DFT results

At the DFT-PBEsol level, zinc silicon diphosphide in I-42d, #122 (lattice fixed to that of ZnSiAs2) shows a mean distance to the nearest neighbour of 2.374 Å and a mean distance from the P site to its 4 nearest neighbours of 2.405 Å. According to DFT-PBEsol, lithium oxide bromide in Pm-3m, #221 (lattice fixed to that of Li3OCl) has a mean distance to the nearest neighbour of 2.079 Å and a mean distance from the Br site to its 12 nearest neighbours of 2.716 Å. According to DFT-PBEsol, lithium copper chloride (Li2CuCl3) in P-3m1, #164 (lattice fixed to that of Li2CuBr3) has a mean distance to the nearest neighbour of 2.662 Å and a mean distance from the Cl site to its 6 nearest neighbours of 2.684 Å. According to DFT-PBEsol, InBAsSb in Pmm2, #25 (biaxially strained by +1% in the (001) plane, cell otherwise fixed) has a mean distance to the nearest neighbour of 2.294 Å, a shortest distance from B to its first shell of neighbours of 2.079 Å and a longest distance from B to its first shell of neighbours of 2.079 Å. At the DFT-PBE level, a sheet of titanium(IV) sulfide (lattice fixed to that of TiSe2) shows a mean distance to the nearest neighbour of 2.458 Å, a height between the outermost atoms of 2.736 Å and a mean distance from the S site to its 3 nearest neighbours of 2.458 Å. At the DFT-PBEsol level, BaScSiH in P3m1 (on the lattice of BaAlSiH) shows a mean distance to the nearest neighbour of 2.256 Å and a mean distance from the Sc site to its first shell of neighbours of 1.984 Å. According to r²SCAN+rVV10, Ge2SbInTe5 in P3m1, #156 (biaxially strained by +2.4% in the (0001) plane, cell otherwise fixed) has a mean distance to the nearest neighbour of 2.943 Å, a shortest distance from Sb to its first shell of neighbours of 2.996 Å and a longest distance from Sb to its first shell of neighbours of 3.250 Å. At the DFT-PBE level, scandium indium nitride (Sc5InN6) in P2/m, #10 (+2% strain along [010], no Poisson relaxation) shows a mean distance to the nearest neighbour of 2.257 Å, a shortest distance from N to its first shell of neighbours of 2.218 Å and a longest distance from N to its first shell of neighbours of 2.347 Å. According to DFT-PBEsol, CdMg2ZnO4 in Amm2 (+2.4% biaxial strain in the (001) plane, other dimensions held) has a mean distance to the nearest neighbour of 2.016 Å, a shortest distance from Zn to its first shell of neighbours of 2.022 Å and a longest distance from Zn to its first shell of neighbours of 2.064 Å. According to DFT-PBEsol, perovskite SrTaNO2 in I4/mcm (+2.4% biaxial strain in the (001) plane, other dimensions held) has a mean distance to the nearest neighbour of 2.173 Å, a shortest distance from Ta to its first shell of neighbours of 2.050 Å and a longest distance from Ta to its first shell of neighbours of 2.053 Å. According to DFT-PBEsol, tantalum nickel silicide (TaNiSi) in F-43m, #216 (lattice fixed to that of VNiSi) has a mean distance to the nearest neighbour of 2.347 Å and a mean distance from the Ta site to its 4 nearest neighbours of 2.347 Å. According to DFT-PBEsol, LaRu2Ge2 in I4/mmm (on the lattice of HoRu2Ge2) has a mean distance to the nearest neighbour of 2.570 Å and a mean distance from the La site to its 18 nearest neighbours of 3.281 Å. According to DFT-PBEsol, a sheet of tantalum tin sulfide (Ta3SnS8) (lattice fixed to that of Ti3SnS8) has a mean distance to the nearest neighbour of 2.464 Å, a height between the outermost atoms of 2.965 Å and a mean distance from the Ta site to its 6 nearest neighbours of 2.460 Å. According to DFT-PBE, Ba2TiSnO6 in P4/mmm (+1% biaxial strain in the (001) plane, other dimensions held) has a mean distance to the nearest neighbour of 2.205 Å, a shortest distance from Ti to its first shell of neighbours of 1.967 Å and a longest distance from Ti to its first shell of neighbours of 2.080 Å. At the rev-vdW-DF2 level, Ti2ZrS3Se3 in P3m1, #156 (+4.5% strain along [1-100], no Poisson relaxation) shows a mean distance to the nearest neighbour of 2.537 Å, a shortest distance from Zr to its first shell of neighbours of 2.663 Å and a longest distance from Zr to its first shell of neighbours of 2.687 Å. At the DFT-PBE level, Al3GaSb2As2 in Fmm2, #42 (biaxially strained by +1.6% in the (001) plane, cell otherwise fixed) shows a mean distance to the nearest neighbour of 2.587 Å, a shortest distance from As to its first shell of neighbours of 2.553 Å and a longest distance from As to its first shell of neighbours of 2.578 Å. At the DFT-PBEsol level, chalcopyrite copper indium ditelluride (biaxially strained by +1.5% in the (100) plane, cell otherwise fixed) shows a mean distance to the nearest neighbour of 2.647 Å, a shortest distance from In to its first shell of neighbours of 2.843 Å and a longest distance from In to its first shell of neighbours of 2.843 Å. At the DFT-PBEsol level, copper indium gallium selenide (Cu3In2GaSe6) in P-4m2, #115 (biaxially strained by +1% in the (001) plane, cell otherwise fixed) shows a mean distance to the nearest neighbour of 2.448 Å, a shortest distance from Se to its first shell of neighbours of 2.401 Å and a longest distance from Se to its first shell of neighbours of 2.624 Å. According to DFT-PBEsol, Ga4NPAs2 in I-4, #82 (biaxially strained by +2% in the (001) plane, cell otherwise fixed) has a mean distance to the nearest neighbour of 2.180 Å, a shortest distance from P to its first shell of neighbours of 2.372 Å and a longest distance from P to its first shell of neighbours of 2.372 Å. At the DFT-PBE level, ordered Hg0.5Zn0.5Se in P63mc, #186 (lattice fixed to that of HgZnS2) shows a mean distance to the nearest neighbour of 2.425 Å and a mean distance from the Se site to its 4 nearest neighbours of 2.485 Å. At the DFT-PBEsol level, ordered Si0.5Ge0.5 in I-4m2, #119 (remark: doubtful) shows a mean distance to the nearest neighbour of 2.570 Å. At the DFT-PBE level, ordered PbSe0.5S0.5 in P4/mmm, #123 (+2.4% strain along [001], no Poisson relaxation) shows a mean distance to the nearest neighbour of 3.060 Å, a shortest distance from S to its first shell of neighbours of 3.060 Å and a longest distance from S to its first shell of neighbours of 3.130 Å. According to DFT (LDA), zirconium mononitride in F-43m, #216 (lattice fixed to that of NbN) has a mean distance to the nearest neighbour of 2.034 Å and a mean distance from the Zr site to its 4 nearest neighbours of 2.034 Å. At the DFT-PBEsol level, a sheet of strontium hafnium selenide (SrHfSe6) shows a mean distance to the nearest neighbour of 2.770 Å, a height between the outermost atoms of 8.679 Å, a lattice constant a of 3.857 Å and a mean distance from the Se site to its first shell of neighbours of 2.932 Å. At the DFT-PBE level, CuSbS2 in R3m (on the lattice of CuSbSe2) shows a mean distance to the nearest neighbour of 2.519 Å and a mean distance from the S site to its first shell of neighbours of 2.459 Å. At the DFT-PBE level, cadmium mercury telluride (Cd2HgTe3) in C222, #21 (biaxially strained by +3% in the (001) plane, cell otherwise fixed) shows a mean distance to the nearest neighbour of 2.926 Å, a shortest distance from Te to its first shell of neighbours of 2.924 Å and a longest distance from Te to its first shell of neighbours of 2.940 Å. At the DFT-PBEsol level, Hf5Zr2C7 in I4/mmm (-3% biaxial strain in the (001) plane, other dimensions held) shows a mean distance to the nearest neighbour of 2.243 Å, a shortest distance from C to its first shell of neighbours of 2.243 Å and a longest distance from C to its first shell of neighbours of 2.325 Å. According to DFT-PBEsol, Sr2BN2Br in R-3m, #166 (biaxially strained by -3% in the (0001) plane, cell otherwise fixed) has a mean distance to the nearest neighbour of 2.015 Å, a shortest distance from Br to its first shell of neighbours of 3.183 Å and a longest distance from Br to its first shell of neighbours of 3.183 Å. According to DFT-PBEsol, a sheet of BiSb3Se6 has a mean distance to the nearest neighbour of 2.805 Å, a height between the outermost atoms of 6.901 Å, a lattice constant a of 4.023 Å, a lattice constant b of 6.982 Å and a mean distance from the Se site to its first shell of neighbours of 2.895 Å. According to DFT-PBEsol, ordered Ga1.5Al0.5O3 in Cm, #8 (biaxially strained by -1.5% in the (001) plane, cell otherwise fixed) has a mean distance to the nearest neighbour of 1.843 Å, a shortest distance from Ga to its first shell of neighbours of 1.824 Å and a longest distance from Ga to its first shell of neighbours of 2.038 Å. At the DFT-PBEsol level, a sheet of ordered In0.5Ga0.5S (biaxial strain ε∥ = +3%) shows a mean distance to the nearest neighbour of 2.456 Å, a height between the outermost atoms of 4.806 Å, a shortest distance from S to its first shell of neighbours of 2.407 Å and a longest distance from S to its first shell of neighbours of 2.505 Å. According to DFT-PBE, ordered Cd0.5Zn0.5O in P-4m2, #115 (+1.5% strain along [100], no Poisson relaxation) has a mean distance to the nearest neighbour of 2.075 Å, a shortest distance from Cd to its first shell of neighbours of 2.226 Å and a longest distance from Cd to its first shell of neighbours of 2.227 Å.